DFT results

Sr₂IrAgN (P4/mmm)
functional: r²SCAN
bulk modulus B: 75 GPa

Ta4V2Au3C3 (C2/c)
functional: r²SCAN
number of 2p electrons per carbon atom in filled states: 3.3
mean energy of the filled carbon 2p states measured from the Fermi level: -4.92 eV

Au₂Sb₃ (R-3m)
functional: r²SCAN
plasma frequency ωp: 8.74 eV
vF,rms: 12.2 ×10⁵ m/s
ρλ: 8.27 ×10⁻¹⁶ Ω m²
ωp,min: 8.58 eV
maximum Drude plasma frequency: 9.06 eV
product of bulk resistivity and mean free path (ρ0λ) along the optimal axis: 7.75 ×10⁻¹⁶ Ω m²

LiCa3FeO6 (R-3c)
functional: r2SCAN+U
calculated direct gap Eg^dir: 1.78 eV